First-principles data

| compound | space group | case | functional | remark | result | observed |
|---|---|---|---|---|---|---|
| R-3m TlSbTe2(10-14) deposited on P4mm BaTiO3(100) | - | - | r2SCAN+rVV10 | - | work of separation per unit area 0.563 J m-2; minimum interfacial distance 2.66 Å; interface dipole potential -0.0582 eV | - |
| Fm-3m Cu(110)/P2/c Lu2WO6(100), lattice match 3 | - | - | r2SCAN+rVV10 with HSE06 band edges | this method failed a lab check: a barrier's change between two metals on one substrate | n-type SBH 0.655 eV; p-type SBH 4.09 eV | - |
| WSeTe/PdSe2 bilayer | - | - | r2SCAN+rVV10 | - | E_bind 16.4 meV/Å^2; interlayer spacing 3.51 Å; interface dipole energy -0.176 eV | - |
| Pm-3m CsCl(100) deposited on I4/mmm Ba4As2O(001) | - | - | r2SCAN+rVV10 | - | work of separation per unit area 0.254 J m-2; minimum interfacial distance 3.18 Å; interface dipole potential 0.288 eV | - |
| I4_1/amd YVO4(100) deposited on R-3m KYS2(0001) | - | - | r2SCAN+rVV10 | - | work of separation per unit area 0.302 J m-2; minimum interfacial distance 2.73 Å; interface dipole potential 2.55 eV | - |
| Fm-3m Ca(100) deposited on Aem2 Bi2TeO5(100) | - | - | r2SCAN+rVV10 | - | minimum interfacial distance 2.10 Å; interface dipole potential -1.14 eV | - |
| Im-3m Cs(110) deposited on Fm-3m Pt(111), lattice match 3 | - | - | r2SCAN+rVV10 | - | work of separation per unit area 1.49 J m-2; minimum interfacial distance 3.25 Å; Φ(Cs) − Φ(Pt) -3.75 eV | - |
| Pm-3m NdZn(110) on Fm-3m TaN(100) | - | - | r2SCAN+rVV10 | - | work of separation per unit area 2.24 J m-2; minimum interfacial distance 2.27 Å; Φ(NdZn) − Φ(TaN) 0.330 eV | - |
| R-3m YOF(0001)/I4/mmm BaO2(001) stack | - | - | r2SCAN+rVV10 with HSE06 band edges | - | ΔE_v (YOF relative to BaO2) -2.12 eV; ΔE_c (YOF relative to BaO2) 0.678 eV | - |
| F-43m AlSb(100) deposited on P4/nmm BiOF(001), lattice match 2 | - | - | r2SCAN+rVV10 | - | work of separation per unit area 0.781 J m-2; minimum interfacial distance 1.82 Å; interface dipole potential 1.74 eV | - |
| Ti3SnC2 MAX phase | #194 | - | r²SCAN | - | enthalpy of formation -0.89 eV atom⁻¹ | - |
| Ag(001) on Al2O3(11−20) (corundum structure) | - | - | r2SCAN+rVV10 with HSE06 band edges | - | n-type SBH 3.35 eV | Ag on Al2O3: Schottky barrier for electrons 2.71 eV (film, 77 K, 2.5 nm thermally grown AlOx tunnel barrier, Fowler-Nordheim tunnelling onset) |
| I4/mmm Pt2Si(101) deposited on Ibam Ba2ZnBi2(110) | - | - | r2SCAN+rVV10 | - | minimum interfacial distance 2.74 Å; interface dipole potential 2.77 eV | - |
| Cmcm ZrSi2(010)/P4_32_12 SiO2(001) | - | - | r2SCAN+rVV10 with HSE06 band edges | this method failed a lab check: a barrier's change between two metals on one substrate | n-type SBH 3.50 eV; p-type SBH 4.09 eV | - |
| Pm-3m BaZrO3(100)/I-42d CdSnP2(100) stack, lattice match 2 | - | - | r2SCAN+rVV10 with HSE06 band edges | - | ΔE_v (BaZrO3 relative to CdSnP2) -1.85 eV; ΔE_c (BaZrO3 relative to CdSnP2) 1.63 eV | - |
| Ti4N | #65 | - | r²SCAN | - | enthalpy of formation -0.84 eV atom⁻¹ | - |
| P6_3/mmc Zn(0001)/I4_1/amd ThSiO4(110), lattice match 2 | - | - | r2SCAN+rVV10 with HSE06 band edges | this method failed a lab check: a barrier's change between two metals on one substrate | n-type SBH 2.07 eV; p-type SBH 4.73 eV | - |
| C2/m As2Te3(001) on P21/m V2O5(001) | - | - | r2SCAN+rVV10 | - | work of separation per unit area 0.349 J m-2; minimum interfacial distance 2.53 Å; interface dipole potential -2.29 eV | - |
| Pnma GeS(100)/Fm-3m PbS(100) stack, lattice match 4 | - | - | r2SCAN+rVV10 with HSE06 band edges | - | ΔE_v (GeS relative to PbS) -0.343 eV; ΔE_c (GeS relative to PbS) 0.902 eV | - |
| junction between In0.6875Al0.0625Ga0.25As and In0.5Al0.25Ga0.25As0.9375Sb0.0625 on a (001) InP substrate | - | - | HSE06+SOC | - | ΔE_c (In0.5Al0.25Ga0.25As0.9375Sb0.0625 relative to In0.6875Al0.0625Ga0.25As) 0.253 eV; ΔE_v (In0.6875Al0.0625Ga0.25As relative to In0.5Al0.25Ga0.25As0.9375Sb0.0625) 0.0543 eV; calculated bandgap of In0.6875Al0.0625Ga0.25As 0.578 eV; calculated bandgap of In0.5Al0.25Ga0.25As0.9375Sb0.0625 0.886 eV | - |
| CdPSe3/WTeSe bilayer | - | - | HSE06 with r2SCAN's spin-orbit shift | - | calculated bandgap of WTeSe 1.49 eV; calculated bandgap of CdPSe3 2.37 eV | - |
| Im-3m Nb(110)/R-3m B6P(01-12) | - | - | r2SCAN+rVV10 with HSE06 band edges | this method failed a lab check: a barrier's change between two metals on one substrate | n-type SBH 1.12 eV; p-type SBH 2.08 eV | - |
| Heusler Co2FeGe | - | double counting: fixed, kelvin: 600 | r2SCAN+DMFT at 600 K with a fixed double counting | - | percentage of magnetic-ion-derived states at the poorer edge of the DMFT gap E_g, reported as 0 if E_g is zero or set by a wide band 0.00 % | - |
| Pm-3m AuZn(110) deposited on P2_1/c La2Si2O7(011) | - | - | r2SCAN+rVV10 | - | minimum interfacial distance 1.99 Å; interface dipole potential 2.49 eV | - |
| P4/nmm PbClF(001) on Fm-3m MgO(100) | - | - | r2SCAN+rVV10 with HSE06 band edges | - | ΔE_v (PbClF relative to MgO) -1.85 eV; ΔE_c (PbClF relative to MgO) -4.26 eV | - |
| P63/mmc Ti(0001) on Pm-3m Ca3BiN(110) | - | - | r2SCAN+rVV10 | - | minimum interfacial distance 1.86 Å; interface dipole potential 3.18 eV | - |
| Fm-3m Ca(111)/C2/m Lu2Si2O7(110) | - | - | r2SCAN+rVV10 with HSE06 band edges | this method failed a lab check: a barrier's change between two metals on one substrate | n-type SBH 1.09 eV; p-type SBH 5.63 eV | - |
| C2/m As2Te3(100) deposited on R-3m Ba3V2O8(0001) | - | - | r2SCAN+rVV10 | - | work of separation per unit area 0.255 J m-2; minimum interfacial distance 2.98 Å; interface dipole potential 0.725 eV | - |
| P63/mmc Os(0001) on Fm-3m CdO(100) | - | - | r2SCAN+rVV10 | - | minimum interfacial distance 2.27 Å; interface dipole potential 1.64 eV | - |
| I4/mmm In(101) deposited on Pm-3m ThRh3(110), lattice match 4 | - | - | r2SCAN+rVV10 | - | work of separation per unit area 3.33 J m-2; minimum interfacial distance 2.60 Å; Φ(In) − Φ(ThRh3) -0.300 eV | - |
| Ag in Al at 500 K | - | - | r²SCAN | - | Gibbs free energy of grain boundary segregation -0.221 eV; GB segregation energy at the energetically preferred site -0.273 eV; volume change per solute atom 1.89 Å³ | - |
| Fm-3m TaN(100) deposited on Cmc2_1 Rb2S3(110) | - | - | r2SCAN+rVV10 | this method failed a lab check: work of separation | work of separation per unit area 0.530 J m-2 | - |